First-principles data

* Na3NpO4 in Fmmm, N substituting for O (site 2 of 3), 1 in 16: PBEsol+U+D4 total magnetic moment per cell 7 μB, maximum spin magnetic moment on a single atom 1.706 μB
* MoHfBa2O6 in Fm-3m, Cs_Ba, 1 out of 8: HSE total magnetic moment per cell 7 μB, maximum spin magnetic moment on a single atom 1.431 μB
* monoclinic zirconium oxide in P2_1/c, Cd_Zr, 1 out of 8: mBEEF total magnetic moment per cell 2 μB, maximum spin magnetic moment on a single atom 0.491 μB
* NiTa2O6 in P42/mnm, Re substituting for Ni, 1 in 4: r²SCAN total magnetic moment per cell 7 μB, maximum spin magnetic moment on a single atom 1.677 μB
* CrLiRbO4 in P6_3, N_O (5-fold site), 1 out of 24: GGA-PBEsol total magnetic moment per cell 1 μB, maximum spin magnetic moment on a single atom 0.464 μB
* Co7Ge3Si in P3m1, Sb substituting for Ge (8-fold site), 16.7% Sb: EV93 (remark: doubtful) total magnetic moment per cell 7.03 μB
* Nb2Ag5ZnS8 in C222, far configuration: r²SCAN total magnetic moment per cell 2 μB, maximum spin magnetic moment on a single atom 0.293 μB, energy change ΔE on forming the pair from isolated defects 0.025 eV
* lithium bromide (LiBr) in F-43m, Te_Br, 1 out of 27: r²SCAN+D3(BJ)-ATM total magnetic moment per cell 1 μB, maximum spin magnetic moment on a single atom 0.486 μB